compound  system  method  remark  result
hydrogen interstitial defect in a-In-Zn-O, In/Zn = 1/5  150-atom sample no. 3  r2SCAN  a learned potential made the glass; not checked against measurements  site-averaged energy over all O sites above the lowest-energy form found, q = +1 0.78 eV; standard deviation of the energy over all O sites, charge +1 0.36 eV
cubic Y₂O₃  Ir-on-Y substitution, on the 8a site with 6 O neighbours at a mean 2.28 Å  G0W0@r2SCAN + r2SCAN relaxation energies  spin-orbit coupling matters here, and is left out; less sure for a partly filled d or f shell; a charge may not be stable; the host's gap may be too narrow; not converged with the cell's size; not checked against measurements  trap level Et − Ev (0/1-) 4.94 eV; trap level Et − Ev (1-/2-) 4.95 eV